{"compound": "BaSr2CaO4 (barium strontium calcium oxide)", "space_group": "Cmmm, #65", "method": "DFT-r2SCAN", "remark": "doubtful", "reciprocal of the direction-averaged inverse hole effective mass [mₑ]": 1.101}
{"compound": "RbCl2F", "space_group": "P4/mmm, #123", "method": "BEEF-vdW", "m_e* [mₑ]": 0.64}
{"compound": "V2CAs2", "space_group": "C2/m, #12", "method": "PBEsol+DMFT", "calculated band gap [eV]": 0.00}
{"compound": "VW3CN3", "space_group": "Pmm2, #25", "method": "DFT-r2SCAN", "near-Fermi-level density of states (DOS, window half-width ≈ 0.2 eV) [states/eV per atom]": 0.413}
{"compound": "AgHS", "space_group": "Aem2, #39", "method": "PET-OMat-S+D3(BJ) (machine-learned potential)", "lowest zone-center optical phonon frequency (negative if imaginary) [1/cm]": 41.11}
{"compound": "barium zirconium sulfide", "space_group": "Cmmm, #65", "method": "DFT-r2SCAN", "lowest zone-center optical phonon frequency (negative if imaginary) [1/cm]": 48.69}
{"compound": "La4Se3O4", "space_group": "Amm2, #38", "system": "-2.4% biaxial strain in the (010) plane", "method": "DFT-r2SCAN", "remark": "doubtful", "energy difference ΔE with respect to the unstrained lattice [meV/atom]": 11.51}
{"compound": "Ca2HgNAs", "space_group": "P4/mmm, #123", "system": "on the lattice of Ca2HgNSb", "method": "DFT-r2SCAN", "remark": "without LO-TO splitting", "highest optical phonon frequency at Γ [1/cm]": 407}